First-principles data

formula, symmetry, method, result
intermetallic MnPd4Al3, "R-3m, no. 166", r²SCAN, net spin moment 0.6 μB per atom
Co2CrV3(PO4)6, P1, r²SCAN+U, elastic constant C11 209 GPa; elastic constant C12 118 GPa; elastic constant C13 110 GPa; elastic constant C22 221 GPa; elastic constant C23 121 GPa; elastic constant C33 238 GPa
Rb2PaPuO6, P4/mmm, r²SCAN+U, absolute value of the spin moment μ_S at the Pu site (SOC included) 2.62 μ_B
C1 Ca1 Fe2 Sc1 Si2, "Cm, no. 8", r²SCAN, Ca 3d projected DOS at the Fermi level (states/eV per Ca atom) 0.17; Sc 3d projected DOS at the Fermi level (states/eV per Sc atom) 0.49; Fe 3d projected DOS at the Fermi level (states/eV per Fe atom) 0.57; Si 3p projected DOS at the Fermi level (states/eV per Si atom) 0.11; C 2p projected DOS at the Fermi level (states/eV per C atom) 0.13
SrIrAgGe, P4/nmm, r²SCAN, Ir 5d electron count per atom (filled states) 8.2; barycentre of the filled part of the Ir 5d band referenced to the Fermi energy -3.18 eV; Ag 4d electron count per atom (filled states) 9.9; barycentre of the filled part of the Ag 4d band referenced to the Fermi energy -4.82 eV; Ge 4s electron count per atom (filled states) 1.6; barycentre of the filled part of the Ge 4s band referenced to the Fermi energy -9.13 eV
lithium niobium tungsten oxide LiNbWO6, "P-421m, no. 113", r²SCAN, average Li Bader charge 0.92 e; average Nb Bader charge 2.92 e; average W Bader charge 3.08 e; average O Bader charge -1.15 e
titanium indium antimonide Ti8InSb2, "C2/m, no. 12", r²SCAN, plasma frequency 1.25 eV; Fermi-surface rms average of v_F 1.45 ×10⁵ m/s; ρλ 49.8 ×10⁻¹⁶ Ω m²; min. plasma freq. 1.05 eV; ħω_p (max) 1.46 eV; ρλ along the most favorable axis 38.8 ×10⁻¹⁶ Ω m²
platinum iridium oxide PtIrO4, "Cmmm, no. 65", r²SCAN, net spin moment 0.0 μB per atom